Calculated properties

We ran r2SCAN on Nb3O7F (space group Cmmm) and found that its V/N is 14.2 Å³/atom.
We ran r2SCAN on La3Ga2Si4 (space group C2/m) and found that its formation energy from the elements is -0.75 eV per atom.